{"formula": "GeSi3", "sg": "No. 115", "case": "(101) face", "xc": "r²SCAN", "remark": "may be polar", "surface energy [J/m²]": 1.49}
{"formula": "r-BN", "sg": "R3m", "case": "(01-18) surface", "xc": "r²SCAN", "remark": "may be polar", "surface energy [J/m²]": 3.03}
{"formula": "KY4Ge5", "sg": "No. 63", "xc": "r²SCAN", "magnetic moment [μB per atom]": 0.00}
{"formula": "ZrW2B3", "sg": "No. 63", "xc": "r²SCAN", "magnetic moment [μB per atom]": 0.00}
{"formula": "W2SeS3", "sg": "R3m", "xc": "r2SCAN+rVV10", "formation energy [eV per atom]": -0.84}
{"formula": "Ca4H5(NH)(NH2)", "sg": "No. 8", "xc": "r²SCAN", "density [g/cm³]": 1.97, "cohesive energy [eV/atom]": 3.29}
{"formula": "In3GaN4", "sg": "I-42m", "xc": "r²SCAN", "volume [Å³ per atom]": 14.4}
{"formula": "Co3SbTe2", "sg": "No. 63", "xc": "r²SCAN", "formation energy [eV per atom]": -0.02}
{"formula": "SrMgSn2O6", "sg": "No. 137", "xc": "r2SCAN+rVV10", "formation energy [eV per atom]": -2.43}
{"formula": "CrNb2O3", "sg": "No. 123", "xc": "r²SCAN", "largest atomic moment [μB]": 2.06, "magnetisation [T]": 0.00, "size of the spin polarisation at Fermi level [%]": 0.00, "lead of parallel spins over the best other order [meV per magnetic atom]": -30}
{"formula": "VBO4", "sg": "No. 20", "xc": "r²SCAN", "density [g/cm³]": 2.53, "energy above competing phases [meV/atom]": 21, "cohesive energy [eV/atom]": 6.19}
{"formula": "ZrTiC2", "sg": "No. 166", "case": "(10-14) face", "xc": "r²SCAN", "work function [eV]": 4.28}